Calculated properties

Crystal  System  Method  Remark  Result
H/Al3Ta(110) (adatom, Al-terminated surface, preadsorbed C at 9.3 nm⁻²)  supercell area of 1.4 nm²  rev-vdW-DF2  the surface itself rearranges; the layer rearranges into a lower form than its reference; the layer has a lower arrangement that the search missed; the search may have missed a lower arrangement of the layer; may include a further rebuilding of the surface  change in surface work function after adsorption -0.11 eV; highest harmonic vibrational frequency of the adsorbate 1225 cm⁻¹
Al(Me-amd)Cl adsorbed on Al-terminated Ni2Al3(10-11)  Me-amd: N,N'-dimethylacetamidinate  rev-vdW-DF2  -  ΔΦ upon adsorption (1 adsorbate per 1.21 nm²) 0.20 eV; highest harmonic vibrational frequency of the adsorbate 3006 cm⁻¹
Hf(NEtMe)4 adsorbed on bare Ti(0001)  molecularly adsorbed at 0.64 per nm²  r2SCAN+rVV10  the slab's magnetism is unchecked; the slab's magnetism is probably much exaggerated; at best metastable, as a reacted form is lower in r2SCAN+rVV10  Φ(with adsorbate) − Φ(without adsorbate) -1.12 eV; absolute Hirshfeld spin moment of the adsorbate 0.82 μB
C_ad on the Si/Ti-terminated (0001) facet of Ti5Si3  -  rev-vdW-DF2  the program warned about an electronic state; an adsorbed atom has sunk below the surface  ΔΦ upon adsorption (1 adsorbate per 1.44 nm²) 0.02 eV; highest harmonic vibrational frequency of the adsorbate 566 cm⁻¹